First-principles data

Within r2SCAN+SOC, vanadium-site molybdenum in L12 VRh3 (1 in 8) is found to have a substitutional energy of 0.75 eV. Within rVV10, In substituting for Sn (next to 4 S and 2 Se) in Nb2Sn3S6Se4 (P1) (1 in 6) (remark: doubtful: it relaxed to a cell whose proportions differ from the given one's by over 8%) is found to have a substitutional energy of 0.06 eV. Molybdenum-site chromium in tetragonal Ta3Mo2Rh (P4/mmm) (1 in 8) was studied in r2SCAN, where its substitutional energy equals 0.67 eV. Magnesium-site zinc in cubic Ba2MgPtO6 (Fm-3m) (1 in 4) was studied in r2SCAN, where its substitutional energy equals 3.09 eV. Platinum-site copper in tetragonal HfRuPtSi2 (I-4m2) (1 in 5) was studied in PBEsol, where its substitutional energy equals 1.39 eV. Br substituting for Se in NaAg2TlSe2 (P-3m1) (1 in 18) was studied in HSE06 (remark: doubtful: it includes the strain energy of another functional's geometry), where its substitutional energy equals 0.49 eV. Within HSE06, nickel-site cobalt (9-fold site) in trigonal MgScNi (P31m) (1 in 9) is found to have a substitutional energy of 1.10 eV. Gallium-site lead (next to 2 As and 2 Se) in tetragonal AgGa3As2Se2 (P-4m2) (1 in 12) was studied in r2SCAN, where its substitutional energy equals 1.50 eV. Within optPBE-vdW, zinc-site nickel (next to 1 W, 5 Zn and 8 Zr) in tetragonal Zr4WZn3 (P4/mmm) (1 in 12) (remark: doubtful: it includes the strain energy of another functional's geometry) is found to have a substitutional energy of 0.08 eV. Indium-site gallium (site 7 of 8) in monoclinic In8Te3Se3S2 (Pm) (1 in 16) was studied in rVV10, where its substitutional energy equals 0.04 eV. Hafnium-site iron (6-fold site) in tetragonal Hf3Si2 (P4/mbm) (1 in 18) was studied in HSE06, where its substitutional energy equals 2.35 eV. Within r2SCAN, aluminum-site gallium in tetragonal MnFe2Al (I4/mmm) (1 in 8) (remark: doubtful: it includes the strain energy of another functional's geometry) is found to have a substitutional energy of 2.14 eV. Within PBEsol, Li substituting for V in corundum-type V2O3 (R-3c) (1 in 16) (remark: doubtful) is found to have a substitutional energy of -0.27 eV. Substitutional carbon in elemental silicon-III (1 in 64) was studied in r2SCAN+SOC (remark: doubtful: it includes the strain energy of another functional's geometry), where its substitutional energy equals 1.52 eV. In substituting for Ge in stannite Cu2ZnGeS4 (I-42m) (1 in 5) was studied in PBEsol, where its substitutional energy equals -0.20 eV. Within PBEsol, sulfur-site bismuth in monoclinic Ag2HgSnS2Te2 (C2) (1 in 8) is found to have a substitutional energy of 1.20 eV.